Calculated properties

When a Cl atom (bonded to Hf, and to 2 Mo of the surface) of intact adsorbed HfCl4 on Mo(110), with half a layer of O in threefold hollows (2×1) (coverage 0.89 per nm²) is calculated with r2SCAN ΔSCF on r2SCAN+rVV10 geometries (remark: its lab check passed, but had no case like this; at best metastable, as a reacted form is lower), the Cl 2p3/2 binding energy (referenced to the Fermi level, calibrated to one measured line) is 198.94 eV.
When an isolated pair of neutral Cr and Sr atoms (lowest electronic state found, relative to the separate atoms) is calculated with scalar-relativistic CCSD(T) (remark: not checked against measurements), the interatomic potential at 0.35 Å is 4249.6 eV, the interatomic potential at 0.4 Å is 2914.2 eV, the interatomic potential at 0.45 Å is 2077.7 eV, the interatomic potential at 0.5 Å is 1529.6 eV, the interatomic potential at 0.6 Å is 872.5 eV and the interatomic potential at 0.7 Å is 519.9 eV.
When an O atom (neighbours Ga at 1.88 Å (which has 5 O), Zn at 1.93 Å (5 O), In at 2.13 Å (6 O)) in InGaZnO₄ (amorphous) (sample 7, generated by quenching, no defect introduced) is calculated with r2SCAN meta-GGA (remark: not checked against measurements; a learned potential made the glass), the initial-state O 1s core-level binding energy shift relative to the O average in the defect-free film is -0.89 eV.
We ran DFT (PBEsol) on the {100}-microfaceted close-packed step (A step) on the (111) surface of Al₃Sc (L12 structure, unreconstructed, one layer high, from the vicinal (112) surface with terraces 6.7 Å wide, second lowest-energy edge termination in PBEsol at midway chemical potentials, whose least coordinated atom is Al with 7 neighbours, with 0.33 fewer Sc atoms per period than the crystal and its terraces would have, mean over the Al atoms with 10 neighbours within 3.46 Å) and found that its displacement Δz from the ideal bulk site along the outward normal of the vicinal surface is 0.13 Å and its mean bond strain with respect to the bulk crystal is 0.5 %.
We ran r2SCAN ΔSCF on r2SCAN+rVV10 geometries on a surface Ge atom (bonded to 2 Ge, and to O of the adsorbate; 0.8 Å below the adsorbate-free surface's top heavy atom) beside reacted N2O (split into N2 (with no bond to the surface) and O (on Ge)) on bare (100)-oriented germanium surface with asymmetric dimers in a primitive (2×2) pattern (adsorption density 0.78 nm⁻²) (remark: a 3p hole stands in for the 3d one; other products may be lower) and found that its Ge 3d5/2 BE shift from the substrate line (initial-state part only) is 0.69 eV.
We ran r2SCAN-D4//PBE0-D3(BJ) on the gas-phase reaction ZnF2 + NH3 → ZnF(NH2) + HF (remark: not checked against measurements; the saddle lies below the separated products; the reactants first form a complex; the barrier from the reactants' complex may be much higher) and found that its enthalpy of activation at 298 K (one step, relative to separated reactants) is -18.8 kJ mol⁻¹.
We ran harmonic transition-state theory on r2SCAN+rVV10//rev-vdW-DF2 on the reaction Ti(CH3CH(CH2)CH3)Cl3* → Ti(CH3C(CH2)CH3)Cl3* + H* on Al-terminated γ-TiAl(110) (remark: the same calculation in rev-vdW-DF2 missed its lab check on barriers; the slab's lower magnetic state isn't used; further bonds break past the saddle) and found that its decadic logarithm of the forward rate coefficient in s⁻¹ at 200 °C is 6.3, its decadic logarithm of the forward rate coefficient in s⁻¹ at 300 °C is 7.5, its decadic logarithm of the forward rate coefficient in s⁻¹ at 400 °C is 8.3 and its log10(k_rev/s⁻¹) at 300 °C, per site at unit coverages is 8.5.
We ran rev-vdW-DF2 on an ordered monolayer of the carboxylic acid C9H18O2 (R-COOH → RCOO* + ½ H2, R = octyl) on uncoated TiN(100) substrate (remark: this kind of calculation missed its lab check) and found that its surface coverage that minimizes the energy per molecule (out of 3.2, 3.74 and 4.48) is 4.48 molecules/nm².
When Zn and Ta co-doped wurtzite AlN (33.3% and 16.7% of cation sites, respectively) (stress-free, single Al₂₄Zn₁₆Ta₈N₄₈ special quasirandom structure, collective polarization reversal through the hexagonal-BN-like intermediate) is calculated with r2SCAN+rVV10 (remark: not checked against measurements), the polarisation switching barrier is 125.8 meV per formula unit, the relative energy of the reversed state (initial state = 0, dopants not redistributed) is -14.9 meV per formula unit and the c-axis spontaneous polarization, half the polarization change on switching is 118.3 μC cm⁻².
When Cl on Se's site in free-standing monolayer 1T-ZrSe2 is calculated with rev-vdW-DF2 (remark: a shallow level, mostly set by the cell's size; depends on the cell's size; such values missed their lab check), the (+1/0) donor level above the valence band is 0.30 eV, the (+1/0) donor level below the conduction band is 0.15 eV and the defect level ε(+1/0) with respect to the vacuum level is -5.46 eV.
We ran PBE0-D3(BJ)//ωB97X-D3(BJ) on the gas-phase dissociative electron attachment e⁻ + Mg(NMe2)(OH) → Mg(NMe2) + OH⁻ (remark: not checked against measurements) and found that its thermodynamic energy threshold E_thr at 0 K is 2.83 eV.
When calcium and zirconium co-doped Al₀.₇₅Sc₀.₂₅N, hexagonal BN-like polymorph with planarity enforced, 4.17% and 4.17% of cation sites respectively (cell and ions relaxed to zero stress, single Al₃₂Sc₁₂Zr₂Ca₂N₄₈ SQS cell) is calculated with r2SCAN+rVV10, the Ca effective coordination number is 4.9, the average bond length of Ca is 2.253 Å, the N effective coordination number is 4.4 and the average bond length of N is 2.015 Å.
When Si_Zn-H complex near the a-HfO₂/a-InGaZn₄O₇ interface (2.3 Å from interface 1 on the amorphous InGaZn₄O₇ side) is calculated with HISS (remark: one site in one model; not checked against measurements), the H binding energy with EF at the valence band edge of a-InGaZn₄O₇ (free-atom reference, positive = bound) is 5.40 eV, the dissociation energy for release of a free H atom, EF at midgap of a-InGaZn₄O₇ is 3.71 eV and the binding energy with respect to atomic H (positive = exothermic binding) at EF = EC of amorphous InGaZn₄O₇ is 2.01 eV.
We ran r2SCAN meta-GGA on a neutral Au vacancy in Au in Fm-3m (remark: not checked against measurements) and found that its E_form is 0.42 eV. As measured, Au (fcc, Fm-3m) has a vacancy formation energy of 0.95 eV.
When the reaction O-H* + Hf(MeCp)2Me(OMe) → O-Hf(MeCp)2Me* + MeOH (Hf(MeCp)2Me(OMe) = methoxo(methyl)bis(methylcyclopentadienyl)hafnium) on hydroxylated monoclinic ZrO₂(1̄11) with 4.5 bridging OH nm⁻² (1.33 nm² slab cell, gas phase at 10 Pa) is calculated with transition-state theory on rev-vdW-DF2//r2SCAN+rVV10 (remark: this method missed its lab check on sticking probabilities; a lower path may exist; includes a rearrangement of the surface), the log10 of the net rate per site in s⁻¹ at 150 °C, for this reaction in the absence of competing ones is 3.5, the log10 of the net rate per site in s⁻¹ at 250 °C, for this reaction in the absence of competing ones is 2.1, the log10 of the net rate per site in s⁻¹ at 350 °C, for this reaction in the absence of competing ones is 1.1 and the log10 of the net rate per site in s⁻¹ at 450 °C, for this reaction in the absence of competing ones is 0.4.
We ran HSE06 hybrid DFT on a zinc interstitial (Znᵢ) in zinc-blende SiGe (chemically ordered alloy, most stable configuration at every charge state) (remark: not checked against measurements) and found that its hydrostatic strain-induced shift in formation energy for charge state q = +2 at ΔV/V = -1.5%, with EF at the valence band maximum is 112 meV, its hydrostatic strain-induced shift in formation energy for charge state q = +2 at ΔV/V = +1.5%, with EF at the valence band maximum is -107 meV, its change in defect formation energy at -2% biaxial strain in the (001) plane for charge state +2, with the Fermi level at the VBM is 385 meV, its strain-induced shift in formation energy for charge state q = +2 with EF at the valence band maximum, uniaxial stress along [110], ε = -1% is 187 meV and its strain-induced shift in formation energy for charge state q = +2 with EF at the valence band maximum, uniaxial stress along [110], ε = +1% is 37 meV.
When La in place of Zr paired with a vacancy of O at the 180° domain wall on (010) in polar orthorhombic (Pca21) ZrO2 (with the tetragonal pattern reversed and the polar layers in register, which is locally Pbca, charge +1, defect at (0, 0, 0) and (0.25, -0.25, 0.25) of the non-polar parent's cell, 3-fold O site, one defect per 54 Å² of wall, wall moving with oxygen crossing the cation plane) is calculated with HSE06 on r2SCAN+rVV10 geometries (remark: not checked against measurements), the domain-wall motion barrier without the defect, for the same wall area is 0.768 eV.
We ran ωB97X-D3(BJ) on gaseous SiF2BrI⁻ (doublet, anion of: bromodifluoroiodosilane) and found that its Si–F distance (center to ligand) is 1.621 Å, its distance between Si and Br is 2.402 Å, its distance between Si and I is 2.698 Å, its angle between the Si–Br and Si–F bonds is 98 degrees, its angle between the Si–Br and Si–I bonds is 156 degrees and its θ_F-Si-F is 103 degrees.
We ran HSE06 hybrid DFT on a hydrogen interstitial neighboring aluminum substituting for hafnium (Hᵢ–Al_Hf) in monoclinic HfO₂ in P2₁/c, no. 14 (net magnetization 1 μB (q = -1), 0 μB (q = -2), metastable geometry for q = -2) (remark: one charge is never the lowest (negative U); a lower electronic state was found; one charge would lose its carrier to a band; depends on the cell's size; such energies were too low in their lab check) and found that its E_opt (vertical), electron photoionization to the conduction band from charge -2 is 0.76 eV.
We ran optB88-vdW//rev-vdW-DF2 on H* + Ta(CH₃)₃Cl₂* → CH₄* + Ta(CH₃)₂Cl₂* on Al-terminated Al₃Ta(110) (remark: the same calculation in rev-vdW-DF2 missed its lab check; an adsorbed state has a lower form, perhaps behind a barrier; a lower minimum lies just before the saddle) and found that its energy barrier measured from the isolated adsorbed reactants is 0.24 eV.
We ran BEEF-vdW on rev-vdW-DF2 geometries on an ordered monolayer of the phosphonic acid C12H27O3P (R-PO(OH)2 → RPO3* + H2, R = dodecyl) on bare W(110) surface (surface density 4.72 molecules per nm², 1 in each cell) (remark: not checked against measurements) and found that its SAM formation energy per molecule vs the unfunctionalized surface and gas-phase precursor (negative if exothermic) is -3.72 eV and its substrate workfunction (WF) before SAM deposition is 5.07 eV.
When atomic fluorine adsorbed as a layer on Pt(111) (lateral cell area: 1.29 nm²) is calculated with optB88-vdW//rev-vdW-DF2, the ΔEf per adsorbate at 14.8 nm^-2 vs. F₂(g), mean is -1.74 eV, the ΔEf per adsorbate at 17.1 nm^-2 vs. F₂(g), mean is -1.45 eV and the ΔEf per adsorbate at 17.9 nm^-2 vs. F₂(g), mean is -1.35 eV.
We ran r2SCAN+rVV10 on the reaction Si-CH3 + H2 → Si-H + CH4 of one molecule with one Si-CH3 bond in amorphous SiCN:H dielectric whose H atomic fraction is 39% (represented by Si₃₆N₂₂C₂₈H₅₄) (pre-reaction complex at one 1.86 Å Si–C bond chosen for a low-energy transition state, attacked Si bonded to 3 N and 1 C, leaving C bonded to 3 H and 1 Si at 109°, 112° and 113° to that bond) (remark: the glass is a bond-switching model) and found that its partial charge of the attacked silicon from Bader analysis is 3.03 e, its Bader charge of the leaving carbon is -0.72 e, its Bader charge on the attacking H atom of the molecule is 0.00 e and its transferred-H Bader charge is 0.00 e.
We ran HSE06 on r2SCAN geometries on a Zn atom (bonded to 4 O; 2.43 Å from the defect) at an O vacancy holding one H (charge -1; as H on metal; the missing O was bonded to 1 In, 1 Ga and 2 Zn; nearest metals Zn at 1.6 Å, In at 1.6 Å, Zn at 2.1 Å, Zn at 2.4 Å and Ga at 2.9 Å) in amorphous mixed oxide of indium, gallium and zinc in the atomic proportions 1:1:4 (remark: such values missed their lab check; a learned potential made the glass; it may ionize in a larger cell; metals trap two of the electrons, and in HSE06 such forms are almost never as stable as charge +1) and found that its ⁶⁷Zn quadrupole coupling C_Q (eQV_zz/h) is 32.1 MHz.